First-principles data

crystal & case & functional & remark & result \\
\hline
the gas-phase insertion SiCl4 + SiF2 → SiCl3SiClF2 & - & transition-state theory with Eckart tunneling on PW6B95-D3(BJ)//ωB97X-D3(BJ) & the same calculation in ωB97M-V missed its lab check on rates; may be far slower at low pressure & decadic logarithm of the reaction rate constant in cm³ per molecule per second at 100 °C in the high-pressure limit -23.2; decadic logarithm of the reaction rate constant in cm³ per molecule per second at 200 °C in the high-pressure limit -21.3; decadic logarithm of the reaction rate constant in cm³ per molecule per second at 300 °C in the high-pressure limit -20.0; decadic logarithm of the reaction rate constant in cm³ per molecule per second at 400 °C in the high-pressure limit -19.1 \\
gas-phase reaction Ru(cyclo[CHCHCHCHN])(EtCp) + Si(OH)4 → Ru(OSi(OH)3)(EtCp) + cyclo[CHCHCHCHNH] & second reactant: a molecular model of a silanol, in a model with no Si-H; surface modeled: silica & transition-state theory with Eckart tunneling on r²SCAN-D4//ωB97X-D3(BJ) & not checked against measurements & decadic logarithm of the reaction rate constant in cm³ per molecule per second at 100 °C in the high-pressure limit -26.0; decadic logarithm of the reaction rate constant in cm³ per molecule per second at 200 °C in the high-pressure limit -23.3; decadic logarithm of the reaction rate constant in cm³ per molecule per second at 300 °C in the high-pressure limit -22.0; decadic logarithm of the reaction rate constant in cm³ per molecule per second at 400 °C in the high-pressure limit -21.0 \\
the gas-phase silylation AlF3 + Si2H6 → Al(SiH3)F2 + SiH3F & - & transition-state theory with Eckart tunneling on CCSD(T)//ωB97X-D3(BJ) & not checked against measurements & decadic logarithm of the reaction rate constant in cm³ per molecule per second at 100 °C in the high-pressure limit -26.3; decadic logarithm of the reaction rate constant in cm³ per molecule per second at 200 °C in the high-pressure limit -23.7; decadic logarithm of the reaction rate constant in cm³ per molecule per second at 300 °C in the high-pressure limit -21.9; decadic logarithm of the reaction rate constant in cm³ per molecule per second at 400 °C in the high-pressure limit -20.6 \\
gas-phase reaction MoOCl4 + Si(OH)(OSiH3)3 → MoO(OSi(OSiH3)3)Cl3 + HCl & second reactant: a molecular model of a lone silanol; surface modeled: silica & transition-state theory with Eckart tunneling on r²SCAN-D4//ωB97X-D3(BJ) & not checked against measurements & decadic logarithm of the reaction rate constant in cm³ per molecule per second at 100 °C in the high-pressure limit -17.3; decadic logarithm of the reaction rate constant in cm³ per molecule per second at 200 °C in the high-pressure limit -17.2; decadic logarithm of the reaction rate constant in cm³ per molecule per second at 300 °C in the high-pressure limit -17.1; decadic logarithm of the reaction rate constant in cm³ per molecule per second at 400 °C in the high-pressure limit -17.0 \\
gas-phase oxidative-addition pathway from Ir(CH$_{2}$CHCH$_{2}$)(CO)$_{2}$ + HCl to IrH(CH$_{2}$CHCH$_{2}$)Cl(CO)$_{2}$ & - & transition-state theory with Eckart tunneling on ωB97M-V//ωB97X-D3(BJ) & this method missed its lab check on rates; may be far slower at low pressure & decadic logarithm of the reaction rate constant in cm³ per molecule per second at 100 °C in the high-pressure limit -19.0; decadic logarithm of the reaction rate constant in cm³ per molecule per second at 200 °C in the high-pressure limit -17.8; decadic logarithm of the reaction rate constant in cm³ per molecule per second at 300 °C in the high-pressure limit -17.0; decadic logarithm of the reaction rate constant in cm³ per molecule per second at 400 °C in the high-pressure limit -16.4 \\
the gas-phase abstraction Ir(EtCp)(chd) + CH3 → Ir(cyclo[C(CHCH3)CHCHCHCH])(chd) + CH4 & chd: 1,3-cyclohexadiene & transition-state theory with Eckart tunneling on r²SCAN-D4//ωB97X-D3(BJ) & not checked against measurements & decadic logarithm of the reaction rate constant in cm³ per molecule per second at 100 °C in the high-pressure limit -15.8; decadic logarithm of the reaction rate constant in cm³ per molecule per second at 200 °C in the high-pressure limit -15.4; decadic logarithm of the reaction rate constant in cm³ per molecule per second at 300 °C in the high-pressure limit -15.0; decadic logarithm of the reaction rate constant in cm³ per molecule per second at 400 °C in the high-pressure limit -14.7 \\
gas-phase reaction HfCl4 + cyclo[OSiH2OSiH2OSiH2] → Hf(OSiH2OSiH2OSiH2Cl)Cl3 & second reactant: a molecular model of a siloxane ring of three Si; surface modeled: silica & transition-state theory with Eckart tunneling on ωB97M-V//ωB97X-D3(BJ) & not checked against measurements & decadic logarithm of the reaction rate constant in cm³ per molecule per second at 100 °C in the high-pressure limit -20.5; decadic logarithm of the reaction rate constant in cm³ per molecule per second at 200 °C in the high-pressure limit -19.2; decadic logarithm of the reaction rate constant in cm³ per molecule per second at 300 °C in the high-pressure limit -18.3; decadic logarithm of the reaction rate constant in cm³ per molecule per second at 400 °C in the high-pressure limit -17.6 \\
vapor-phase conversion of GeCl$_{4}$ and SiH(CH$_{3}$)$_{3}$ into GeHCl$_{3}$ and SiCl(CH$_{3}$)$_{3}$ by exchange of ligands & - & transition-state theory with Eckart tunneling on r²SCAN-D4//ωB97X-D3(BJ) & not checked against measurements & decadic logarithm of the reaction rate constant in cm³ per molecule per second at 100 °C in the high-pressure limit -33.0; decadic logarithm of the reaction rate constant in cm³ per molecule per second at 200 °C in the high-pressure limit -29.0; decadic logarithm of the reaction rate constant in cm³ per molecule per second at 300 °C in the high-pressure limit -26.4; decadic logarithm of the reaction rate constant in cm³ per molecule per second at 400 °C in the high-pressure limit -24.6 \\
gas-phase abstraction Ir(MeCp)(chd) + O → Ir(cyclo[C(CH2)CHCHCHCH])(chd) + OH & chd: 1,3-cyclohexadiene & transition-state theory with Eckart tunneling on PW6B95-D3(BJ)//ωB97X-D3(BJ) & not checked against measurements; a lower saddle may exist & decadic logarithm of the reaction rate constant in cm³ per molecule per second at 100 °C in the high-pressure limit -11.2; decadic logarithm of the reaction rate constant in cm³ per molecule per second at 200 °C in the high-pressure limit -11.4; decadic logarithm of the reaction rate constant in cm³ per molecule per second at 300 °C in the high-pressure limit -11.5; decadic logarithm of the reaction rate constant in cm³ per molecule per second at 400 °C in the high-pressure limit -11.6 \\
gas-phase reaction Si(CH3)2(N(CH3)2)2 + Si(OH)(NH2)3 → Si(CH3)2(N(CH3)2)(OSi(NH2)3) + HN(CH3)2 & second reactant: a molecular model of a silanol on nitride; surface modeled: silicon nitride & transition-state theory with Eckart tunneling on r²SCAN-D4//ωB97X-D3(BJ) & not checked against measurements; part of the path wasn't followed, so the barrier may be higher & decadic logarithm of the reaction rate constant in cm³ per molecule per second at 100 °C in the high-pressure limit -25.2; decadic logarithm of the reaction rate constant in cm³ per molecule per second at 200 °C in the high-pressure limit -23.6; decadic logarithm of the reaction rate constant in cm³ per molecule per second at 300 °C in the high-pressure limit -22.5; decadic logarithm of the reaction rate constant in cm³ per molecule per second at 400 °C in the high-pressure limit -21.7 \\
gas-phase abstraction Cu(iPr-amd) + CH3 → Cu(CH3CH(CH3)NC(CH3)NC(CH3)CH3) + CH4 & iPr-amd: N,N'-diisopropylacetamidinate & transition-state theory with Eckart tunneling on r²SCAN-D4//ωB97X-D3(BJ) & not checked against measurements; overstated, as the saddle lies below the reactants & decadic logarithm of the reaction rate constant in cm³ per molecule per second at 100 °C in the high-pressure limit -9.2; decadic logarithm of the reaction rate constant in cm³ per molecule per second at 200 °C in the high-pressure limit -9.2; decadic logarithm of the reaction rate constant in cm³ per molecule per second at 300 °C in the high-pressure limit -9.1; decadic logarithm of the reaction rate constant in cm³ per molecule per second at 400 °C in the high-pressure limit -9.1 \\
gas-phase oxidative addition Ru(cymene) + H2O → RuH(cymene)(OH) & cymene: p-cymene & transition-state theory with Eckart tunneling on PW6B95-D3(BJ)//ωB97X-D3(BJ) (ωB97X-V for some structures) & the same calculation in ωB97M-V missed its lab check on rates; needs a change of spin, so may be far slower; may be far slower at low pressure & log10(k$_{∞}$/cm³ molecule⁻¹ s⁻¹) at 100 °C on the triplet surface -18.5; log10(k$_{∞}$/cm³ molecule⁻¹ s⁻¹) at 200 °C on the triplet surface -17.5; log10(k$_{∞}$/cm³ molecule⁻¹ s⁻¹) at 300 °C on the triplet surface -16.8; log10(k$_{∞}$/cm³ molecule⁻¹ s⁻¹) at 400 °C on the triplet surface -16.2 \\
gas-phase reaction WCl5 + SiH(NH2)3 → WHCl4 + SiCl(NH2)3 & second reactant: a molecular model of a hydride on nitride; surface modeled: silicon nitride & transition-state theory with Eckart tunneling on r²SCAN-D4//ωB97X-D3(BJ) & not checked against measurements; another of the model's groups binds in the highest saddle, which may lie too low; overstated, as the saddle lies below the reactants; strong spin-orbit coupling is left out & decadic logarithm of the reaction rate constant in cm³ per molecule per second at 100 °C in the high-pressure limit -19.4; decadic logarithm of the reaction rate constant in cm³ per molecule per second at 200 °C in the high-pressure limit -18.8; decadic logarithm of the reaction rate constant in cm³ per molecule per second at 300 °C in the high-pressure limit -18.4; decadic logarithm of the reaction rate constant in cm³ per molecule per second at 400 °C in the high-pressure limit -18.1 \\
the gas-phase protolysis Zn(C2H5)2 + HN(CH3)2 → Zn(N(CH3)2)(C2H5) + C2H6 & - & transition-state theory with Eckart tunneling on ωB97M-V//ωB97X-D3(BJ) & this method missed its lab check on rates & decadic logarithm of the reaction rate constant in cm³ per molecule per second at 100 °C in the high-pressure limit -27.2; decadic logarithm of the reaction rate constant in cm³ per molecule per second at 200 °C in the high-pressure limit -24.7; decadic logarithm of the reaction rate constant in cm³ per molecule per second at 300 °C in the high-pressure limit -23.0; decadic logarithm of the reaction rate constant in cm³ per molecule per second at 400 °C in the high-pressure limit -21.8 \\
the gas-phase ligand exchange CuCl + SiH(CH3)3 → CuH + SiCl(CH3)3 & - & transition-state theory with Eckart tunneling on PW6B95-D3(BJ)//ωB97X-D3(BJ) & not checked against measurements; overstated, as the saddle lies below the reactants; the pair may be trapped as a complex & decadic logarithm of the reaction rate constant in cm³ per molecule per second at 100 °C in the high-pressure limit -13.2; decadic logarithm of the reaction rate constant in cm³ per molecule per second at 200 °C in the high-pressure limit -13.3; decadic logarithm of the reaction rate constant in cm³ per molecule per second at 300 °C in the high-pressure limit -13.3; decadic logarithm of the reaction rate constant in cm³ per molecule per second at 400 °C in the high-pressure limit -13.2 \\
addition reaction MoO$_{2}$Cl$_{2}$ + HCHO → Mo(HCOO)(OH)Cl$_{2}$ in the gas phase & - & transition-state theory with Eckart tunneling on CCSD(T)//ωB97X-D3(BJ) & not checked against measurements; needs a change of spin, so may be far slower; may be far slower at low pressure; its basis overbinds saddles with such heavy atoms, so the barrier is probably too low & log10 of the high-pressure-limit rate constant (cm³ molecule⁻¹ s⁻¹) for the singlet pathway at 100 °C -42.3; log10 of the high-pressure-limit rate constant (cm³ molecule⁻¹ s⁻¹) for the singlet pathway at 200 °C -37.0; log10 of the high-pressure-limit rate constant (cm³ molecule⁻¹ s⁻¹) for the singlet pathway at 300 °C -33.4; log10 of the high-pressure-limit rate constant (cm³ molecule⁻¹ s⁻¹) for the singlet pathway at 400 °C -30.7 \\
oxidative addition PtCl2(CO)2(g) + HCl(g) → PtHCl3(CO)2(g) & - & transition-state theory with Eckart tunneling on PW6B95-D3(BJ)//ωB97X-D3(BJ) & the same calculation in ωB97M-V missed its lab check on rates; may be far slower at low pressure & decadic logarithm of the reaction rate constant in cm³ per molecule per second at 100 °C in the high-pressure limit -41.7; decadic logarithm of the reaction rate constant in cm³ per molecule per second at 200 °C in the high-pressure limit -35.7; decadic logarithm of the reaction rate constant in cm³ per molecule per second at 300 °C in the high-pressure limit -31.8; decadic logarithm of the reaction rate constant in cm³ per molecule per second at 400 °C in the high-pressure limit -29.0 \\
protonolysis reaction SiH$_{3}$N(CH$_{3}$)$_{2}$(g) + HI(g) → SiH$_{3}$I(g) + HN(CH$_{3}$)$_{2}$(g) & - & transition-state theory with Eckart tunneling on ωB97M-V//ωB97X-D3(BJ) & this method missed its lab check on rates; overstated, as the saddle lies below the reactants & decadic logarithm of the reaction rate constant in cm³ per molecule per second at 100 °C in the high-pressure limit -11.9; decadic logarithm of the reaction rate constant in cm³ per molecule per second at 200 °C in the high-pressure limit -12.4; decadic logarithm of the reaction rate constant in cm³ per molecule per second at 300 °C in the high-pressure limit -12.6; decadic logarithm of the reaction rate constant in cm³ per molecule per second at 400 °C in the high-pressure limit -12.8 \\
vapor-phase conversion of NbF$_{5}$ and SiH$_{2}$I$_{2}$ into NbF$_{4}$I and SiH$_{2}$FI by exchange of ligands & - & transition-state theory with Eckart tunneling on PW6B95-D3(BJ)//ωB97X-D3(BJ) & not checked against measurements & decadic logarithm of the reaction rate constant in cm³ per molecule per second at 100 °C in the high-pressure limit -21.0; decadic logarithm of the reaction rate constant in cm³ per molecule per second at 200 °C in the high-pressure limit -19.7; decadic logarithm of the reaction rate constant in cm³ per molecule per second at 300 °C in the high-pressure limit -18.8; decadic logarithm of the reaction rate constant in cm³ per molecule per second at 400 °C in the high-pressure limit -18.2 \\
the gas-phase ligand exchange Ga(CH3)3 + TiCl4 → Ga(CH3)2Cl + Ti(CH3)Cl3 & - & transition-state theory with Eckart tunneling on PBE0-D3(BJ)//ωB97X-D3(BJ) & not checked against measurements; a lower saddle may exist & decadic logarithm of the reaction rate constant in cm³ per molecule per second at 100 °C in the high-pressure limit -16.8; decadic logarithm of the reaction rate constant in cm³ per molecule per second at 200 °C in the high-pressure limit -16.5; decadic logarithm of the reaction rate constant in cm³ per molecule per second at 300 °C in the high-pressure limit -16.3; decadic logarithm of the reaction rate constant in cm³ per molecule per second at 400 °C in the high-pressure limit -16.1 \\
gas-phase reaction SiCl(CH3)3 + cyclo[OSiH2OSiH2] → Si(CH3)3(OSiH2OSiH2Cl) & second reactant: a molecular model of a siloxane ring of two Si; surface modeled: silica & transition-state theory with Eckart tunneling on CCSD(T)//ωB97X-D3(BJ) & not checked against measurements & decadic logarithm of the reaction rate constant in cm³ per molecule per second at 100 °C in the high-pressure limit -25.6; decadic logarithm of the reaction rate constant in cm³ per molecule per second at 200 °C in the high-pressure limit -23.3; decadic logarithm of the reaction rate constant in cm³ per molecule per second at 300 °C in the high-pressure limit -21.8; decadic logarithm of the reaction rate constant in cm³ per molecule per second at 400 °C in the high-pressure limit -20.7 \\
oxidative addition PtCl2(CO)(g) + HCl(g) → PtHCl3(CO)(g) & - & transition-state theory with Eckart tunneling on r²SCAN-D4//ωB97X-D3(BJ) & the same calculation in ωB97M-V missed its lab check on rates; may be far slower at low pressure & decadic logarithm of the reaction rate constant in cm³ per molecule per second at 100 °C in the high-pressure limit -12.9; decadic logarithm of the reaction rate constant in cm³ per molecule per second at 200 °C in the high-pressure limit -12.9; decadic logarithm of the reaction rate constant in cm³ per molecule per second at 300 °C in the high-pressure limit -12.9; decadic logarithm of the reaction rate constant in cm³ per molecule per second at 400 °C in the high-pressure limit -12.9 \\
addition reaction MoO$_{2}$Br$_{2}$ + HCl → MoO(OH)Br$_{2}$Cl in the gas phase & - & transition-state theory with Eckart tunneling on CCSD(T)//ωB97X-D3(BJ) & not checked against measurements; part of the path wasn't followed, so the barrier may be higher; may be far slower at low pressure; its basis overbinds saddles with such heavy atoms, so the barrier is probably too low & decadic logarithm of the reaction rate constant in cm³ per molecule per second at 100 °C in the high-pressure limit -23.4; decadic logarithm of the reaction rate constant in cm³ per molecule per second at 200 °C in the high-pressure limit -21.3; decadic logarithm of the reaction rate constant in cm³ per molecule per second at 300 °C in the high-pressure limit -19.9; decadic logarithm of the reaction rate constant in cm³ per molecule per second at 400 °C in the high-pressure limit -18.9 \\
gas-phase protolysis Ni(tmeda)Cl2 + HCOOH → Ni(tmeda)(HCOO)Cl + HCl & tmeda: tetramethylethylenediamine & transition-state theory with Eckart tunneling on r²SCAN-D4//ωB97X-D3(BJ) & the same calculation in ωB97M-V missed its lab check on rates & decadic logarithm of the reaction rate constant in cm³ per molecule per second at 100 °C in the high-pressure limit -15.9; decadic logarithm of the reaction rate constant in cm³ per molecule per second at 200 °C in the high-pressure limit -15.8; decadic logarithm of the reaction rate constant in cm³ per molecule per second at 300 °C in the high-pressure limit -15.6; decadic logarithm of the reaction rate constant in cm³ per molecule per second at 400 °C in the high-pressure limit -15.5 \\
vapor-phase conversion of ZrCl$_{4}$ and Si$_{2}$H$_{6}$ into ZrHCl$_{3}$ and SiH$_{3}$SiH$_{2}$Cl by exchange of ligands & - & transition-state theory with Eckart tunneling on r²SCAN-D4//ωB97X-D3(BJ) & not checked against measurements & decadic logarithm of the reaction rate constant in cm³ per molecule per second at 100 °C in the high-pressure limit -30.4; decadic logarithm of the reaction rate constant in cm³ per molecule per second at 200 °C in the high-pressure limit -27.0; decadic logarithm of the reaction rate constant in cm³ per molecule per second at 300 °C in the high-pressure limit -24.8; decadic logarithm of the reaction rate constant in cm³ per molecule per second at 400 °C in the high-pressure limit -23.2 \\
vapor-phase conversion of WCl$_{6}$ and AlH(CH$_{3}$)$_{2}$ into WHCl$_{5}$ and Al(CH$_{3}$)$_{2}$Cl by exchange of ligands & - & transition-state theory with Eckart tunneling on r²SCAN-D4//ωB97X-D3(BJ) & not checked against measurements & decadic logarithm of the reaction rate constant in cm³ per molecule per second at 100 °C in the high-pressure limit -16.8; decadic logarithm of the reaction rate constant in cm³ per molecule per second at 200 °C in the high-pressure limit -16.2; decadic logarithm of the reaction rate constant in cm³ per molecule per second at 300 °C in the high-pressure limit -15.7; decadic logarithm of the reaction rate constant in cm³ per molecule per second at 400 °C in the high-pressure limit -15.4 \\
gas-phase silylation Ir(C2H4)2Cp + SiH4 → Ir(C2H4)2(SiH3) + CpH & - & transition-state theory with Eckart tunneling on ωB97M-V//ωB97X-D3(BJ) & not checked against measurements & decadic logarithm of the reaction rate constant in cm³ per molecule per second at 100 °C in the high-pressure limit -31.2; decadic logarithm of the reaction rate constant in cm³ per molecule per second at 200 °C in the high-pressure limit -27.3; decadic logarithm of the reaction rate constant in cm³ per molecule per second at 300 °C in the high-pressure limit -24.8; decadic logarithm of the reaction rate constant in cm³ per molecule per second at 400 °C in the high-pressure limit -22.9 \\
the gas-phase addition MoO2I2 + H2 → MoH(O)(OH)I2 & - & transition-state theory with Eckart tunneling on PW6B95-D3(BJ)//ωB97X-D3(BJ) & not checked against measurements; may be far slower at low pressure & decadic logarithm of the reaction rate constant in cm³ per molecule per second at 100 °C in the high-pressure limit -35.1; decadic logarithm of the reaction rate constant in cm³ per molecule per second at 200 °C in the high-pressure limit -30.5; decadic logarithm of the reaction rate constant in cm³ per molecule per second at 300 °C in the high-pressure limit -27.3; decadic logarithm of the reaction rate constant in cm³ per molecule per second at 400 °C in the high-pressure limit -25.0 \\
the gas-phase ligand exchange SiH2I2 + Al(CH3)3 → SiHI2CH3 + AlH(CH3)2 & - & transition-state theory with Eckart tunneling on r²SCAN-D4//ωB97X-D3(BJ) & not checked against measurements & decadic logarithm of the reaction rate constant in cm³ per molecule per second at 100 °C in the high-pressure limit -23.4; decadic logarithm of the reaction rate constant in cm³ per molecule per second at 200 °C in the high-pressure limit -21.7; decadic logarithm of the reaction rate constant in cm³ per molecule per second at 300 °C in the high-pressure limit -20.6; decadic logarithm of the reaction rate constant in cm³ per molecule per second at 400 °C in the high-pressure limit -19.8 \\
homogeneous gas-phase silylation step MoOCl$_{4}$ + SiHCl$_{3}$ → MoO(SiCl$_{3}$)Cl$_{3}$ + HCl & - & transition-state theory with Eckart tunneling on CCSD(T)//ωB97X-D3(BJ) (ωB97X-V for some structures) & not checked against measurements; its basis overbinds saddles with such heavy atoms, so the barrier is probably too low & decadic logarithm of the reaction rate constant in cm³ per molecule per second at 100 °C in the high-pressure limit -34.0; decadic logarithm of the reaction rate constant in cm³ per molecule per second at 200 °C in the high-pressure limit -30.0; decadic logarithm of the reaction rate constant in cm³ per molecule per second at 300 °C in the high-pressure limit -27.3; decadic logarithm of the reaction rate constant in cm³ per molecule per second at 400 °C in the high-pressure limit -25.4 \\
gas-phase reaction Ru(tmm)(CO)2 + Si(OOH)(OSiH3)3 → RuH(OOSi(OSiH3)3)(tmm)(CO)2 & second reactant: a molecular model of a hydroperoxide; surface modeled: silica; tmm: trimethylenemethane & transition-state theory with Eckart tunneling on r²SCAN-D4//ωB97X-D3(BJ) & not checked against measurements; the pair has a much lower bound form, so the molecule may stay on the site instead & decadic logarithm of the reaction rate constant in cm³ per molecule per second at 100 °C in the high-pressure limit -20.5; decadic logarithm of the reaction rate constant in cm³ per molecule per second at 200 °C in the high-pressure limit -19.8; decadic logarithm of the reaction rate constant in cm³ per molecule per second at 300 °C in the high-pressure limit -19.3; decadic logarithm of the reaction rate constant in cm³ per molecule per second at 400 °C in the high-pressure limit -19.0 \\
the gas-phase reaction MoOF4 + Si(NH2)(OSiH3)3 → Mo(NHSi(OSiH3)3)(OH)F4 & second reactant: a molecular model of an amino group on oxide; surface modeled: silicon oxynitride & transition-state theory with Eckart tunneling on r²SCAN-D4//ωB97X-D3(BJ) & not checked against measurements & decadic logarithm of the reaction rate constant in cm³ per molecule per second at 100 °C in the high-pressure limit -32.2; decadic logarithm of the reaction rate constant in cm³ per molecule per second at 200 °C in the high-pressure limit -29.1; decadic logarithm of the reaction rate constant in cm³ per molecule per second at 300 °C in the high-pressure limit -27.0; decadic logarithm of the reaction rate constant in cm³ per molecule per second at 400 °C in the high-pressure limit -25.4 \\